First-principles data

4H-SiC, chlorine-nitrogen pair (Cl_C–N_C), 4H polytype, charge +1, spin 1/2, on the hexagonal site of C and the hexagonal site of C, about C1 symmetry, nucleus: Cl with 3 Si at 2.21 to 2.43 Å, part of the defect, 2.43 Å from the atom with the most spin by HSE06 hybrid DFT (remark: the isotropic part lacks core polarization; in a test radical the isotropic part was over 25% off the all-electron value) -> smallest-magnitude principal value of the ³⁵Cl hyperfine tensor 47.0 MHz, ³⁵Cl A-tensor eigenvalue with the middle absolute value 48.3 MHz, largest-magnitude principal component of A(³⁵Cl) 53.6 MHz